According to r2SCAN meta-GGA, a (210)-oriented surface of orthorhombic NbIrSi (Pnma) (remark: on (210), O next to Nb, H to Ir and Nb) has a r2SCAN H2O* dissociation barrier of 0.53 eV and a r2SCAN transition-state energy for H2O dissociation of -0.561 eV. At the HSE06 hybrid DFT level, Zn2GeS4 (I-4) shows a calculated smallest direct band-gap energy Eg,dir of 3.10 eV and a calculated band gap including spin-orbit coupling of 3.07 eV.